When bis(ethylcyclopentadienyl)ruthenium adsorbed on a full inhibitor layer of dichlorodimethylsilane (bound by SiMe2Cl2 → SiC2H6Cl* + Cl*; 1.7 per nm²) on bare TiN(100) surface (A = 1.78 nm², P = 10 Pa) is calculated with transition-state theory on rev-vdW-DF2//r2SCAN+rVV10 (remark: not checked against measurements; with estimated vibrations), the log10 θ_eq of the intact molecule at 250 °C, neglecting reactions is -7.2.
We ran transition-state theory on r2SCAN+rVV10 on tetrakis(dimethylamido)hafnium adsorbed on a full inhibitor layer of butylamine (bound by BuNH2 → C4H11N*; 1.7 per nm²), less one molecule per cell, on amorphous Si3N4 with 4.3×10¹⁴ cm⁻² NH2 and 4.3×10¹⁴ cm⁻² NH (A = 1.16 nm², P = 10 Pa) (remark: not checked against measurements; one patch of a glass that a learned potential made; the slab has a lower form; with estimated vibrations) and found that its log10 θ_eq of the intact molecule at 250 °C, neglecting reactions is -5.4.
When tricarbonyl(2,3-dimethylbutadiene)ruthenium adsorbed on amorphous Al2O3 with 7.2 OH per nm² (1.11 nm² cell, gas at 10 Pa) is calculated with transition-state theory on optB88-vdW//r2SCAN+rVV10 (remark: not checked against measurements; one patch of a glass that a learned potential made; the slab has a lower form), the log10 θ_eq of the intact molecule at 250 °C, neglecting reactions is -4.2.
We ran transition-state theory on ωB97M-V//r2SCAN+rVV10 on MoO2Cl2 adsorbed on a full inhibitor layer of methanesulfonic acid (bound by MeSO3H + OH* → CH3SO3* + H2O; 3.4 per nm²), less one molecule per cell, on amorphous SiO2 with 4.1 OH per nm² (1.45 nm² cell, gas at 10 Pa) (remark: not checked against measurements; one patch of a glass that a learned potential made; the slab has a lower form; with estimated vibrations) and found that its log10 θ_eq of the intact molecule at 400 °C, neglecting reactions is -7.8.
We ran transition-state theory on rev-vdW-DF2//r2SCAN+rVV10 on tricarbonyl(trimethylenemethane)ruthenium adsorbed on a full inhibitor layer of (dimethylamino)trimethylsilane (bound by SiMe3(NMe2) + H* → SiC3H9* + C2H7N; 2.5 per nm²), less one molecule per cell, on amorphous Si2N2O with 1.7 NH2, 3.4 OH and 3.4 NH per nm² (1.18 nm² cell, gas at 10 Pa) (remark: not checked against measurements; one patch of a glass that a learned potential made; the slab has a lower form; with estimated vibrations) and found that its log10 θ_eq of the intact molecule at 250 °C, neglecting reactions is -9.7.
When tricarbonyl(trimethylenemethane)ruthenium adsorbed on a full inhibitor layer of 3-hexyne (bound by hexyne → C6H9* + ½ H2; 3.2 per nm²), less one molecule per cell, on bare Ru(0001) (1.57 nm² cell, gas at 10 Pa) is calculated with transition-state theory on rev-vdW-DF2//r2SCAN+rVV10 (remark: not checked against measurements; with estimated vibrations), the log10 θ_eq of the intact molecule at 250 °C, neglecting reactions is -10.7.
We ran transition-state theory on optB88-vdW//r2SCAN+rVV10 on bis(cyclopentadienyl)dimethylhafnium adsorbed on a full inhibitor layer of butanethiol (bound by BuSH → C4H9* + S* + ½ H2; 2.7 per nm²) on clean W(110) surface (A = 1.48 nm², P = 10 Pa) (remark: not checked against measurements; with estimated vibrations) and found that its log10 θ_eq of the intact molecule at 250 °C, neglecting reactions is -5.5.
When HfCl4 adsorbed on a full inhibitor layer of butylphosphonic acid (bound by BuPO3H2 → PC4H10O3* + H*; 3.8 per nm²) on clean C54-TiSi2(001) (A = 1.57 nm², P = 10 Pa) is calculated with transition-state theory on rev-vdW-DF2//r2SCAN+rVV10 (remark: not checked against measurements; the slab has a lower form; with estimated vibrations), the log10 θ_eq of the intact molecule at 250 °C, neglecting reactions is -4.2.